formula	symmetry	method	elastic stiffness coefficient c$_{44}$ [GPa]	Voigt-Reuss-Hill Poisson ratio ν$_{VRH}$	Vickers hardness predicted by an empirical model [GPa]	longitudinal wave velocity of the polycrystalline aggregate [km/s]	aggregate shear-wave velocity V$_S$ [km/s]	elastic Debye temperature θ$_D$ [K]
InB5P6	R3	GFN1-xTB (tight binding)	67.35	0.240	11.98	8.153	4.769	652.2